DFT results

Q: What does r2SCAN give for the recoil ejection of HfF5 from the surface of m-HfO₂(1̄11) surface, modified from bare by replacing O with 2 F (10.7 nm⁻²) (kick along the outward normal to the entire HfF₅ group with the ligands it shares with neighbours, 2 Hf–F and 3 F–Hf surface bonds, Hf 1.89 Å beneath the top atom, cell area 1.31 nm², 0 K)?
A: The average Bader charge on the bonded Hf neighbours prior to recoil is 2.74 e.